Calculations on In$_{2}$Al$_{6}$AsPSb$_{6}$ (Cm, monoclinic) (-3% biaxial strain in the (001) plane) with HSE06 hybrid DFT yield a longest Al bond length in the first coordination shell of 2.670 Å and an ε$_{zz}$ (z normal to the (001) plane) of 1.661 %.

Calculations on In$_{3}$GaAl$_{6}$As$_{6}$Sb$_{4}$ (C2, monoclinic) (+2% uniaxial strain along [100]) with HSE06 hybrid DFT yield a longest Al bond length in the first coordination shell of 2.656 Å and an average strain perpendicular to the loading direction of -0.634 %.

With r2SCAN meta-GGA, we obtain for ordered Ga$_{0.4}$Al$_{0.6}$P (Cm, monoclinic) (-1.5% uniaxial strain along [100]) a longest Al bond length in the first coordination shell of 2.364 Å and an average strain perpendicular to the loading direction of 0.313 %.

Calculations on Al$_{3}$Te$_{2}$Se$_{2}$ (C2/m, monoclinic) (-0.75% biaxial strain in the (100) plane) with r2SCAN meta-GGA yield a longest Al bond length in the first coordination shell of 2.909 Å and an ε$_{zz}$ (z normal to the (100) plane) of 0.396 %.

Calculations on GaAlS$_{3}$ (Cmc2$_{1}$, orthorhombic) with HSE06+D3 yield a longest Al bond length in the first coordination shell of 2.488 Å.

Calculations on IrCoRhAl$_{4}$ (Amm2, orthorhombic) (-1% biaxial strain in the (001) plane) with r2SCAN meta-GGA yield a longest Al bond length in the first coordination shell of 3.047 Å and an ε$_{zz}$ (z normal to the (001) plane) of 0.581 %.

Calculations on CoPtNi3Al3 (Amm2) (+1% biaxial strain in the (010) plane) with r2SCAN meta-GGA yield a longest Al bond length in the first coordination shell of 2.812 Å and an ε$_{zz}$ (z normal to the (010) plane) of -0.684 %.

Calculations on Fe2AlB2 (Cmmm) (+1.6% biaxial strain in the (001) plane) with DFT (PBEsol) yield a longest Al bond length in the first coordination shell of 2.307 Å and an ε$_{zz}$ (z normal to the (001) plane) of -1.344 %.

With r2SCAN meta-GGA, we obtain for Ti$_{2}$CuAl (Pmmm, orthorhombic) a longest Al bond length in the first coordination shell of 2.870 Å.

Calculations on WTa$_{2}$Al$_{8}$ (C2/m, monoclinic) (-3% uniaxial strain along [001]) with r2SCAN meta-GGA yield a longest Al bond length in the first coordination shell of 2.916 Å and an average strain perpendicular to the loading direction of 0.925 %.

Calculations on In$_{3}$AlSbP$_{2}$As (Ima2, orthorhombic) (-1% biaxial strain in the (001) plane) with HSE06 hybrid DFT yield a longest Al bond length in the first coordination shell of 2.625 Å and an ε$_{zz}$ (z normal to the (001) plane) of 0.984 %.

Calculations on In$_{2}$Ga$_{2}$AlSb$_{5}$ (C222$_{1}$, orthorhombic) (+1% biaxial strain in the (001) plane) with r2SCAN meta-GGA yield a longest Al bond length in the first coordination shell of 2.689 Å.

Calculations on ScAl4N5 (Immm) with r2SCAN meta-GGA yield a longest Al bond length in the first coordination shell of 2.102 Å.

With DFT (PBEsol), we obtain for Hf$_{4}$Fe$_{4}$Cu$_{2}$Rh$_{2}$AlIn$_{3}$ (Fmm2, orthorhombic) (-1% biaxial strain in the (001) plane) a longest Al bond length in the first coordination shell of 2.626 Å and an ε$_{zz}$ (z normal to the (001) plane) of 1.317 %.

Calculations on In$_{3}$AlP$_{3}$As (Cm, monoclinic) (+2.4% biaxial strain in the (010) plane) with r2SCAN meta-GGA yield a longest Al bond length in the first coordination shell of 2.503 Å and an ε$_{zz}$ (z normal to the (010) plane) of -1.445 %.

Calculations on MnGaAl$_{3}$ (Imma, orthorhombic) (+0.75% biaxial strain in the (001) plane) with DFT (PBEsol) yield a longest Al bond length in the first coordination shell of 3.124 Å and an ε$_{zz}$ (z normal to the (001) plane) of -0.285 %.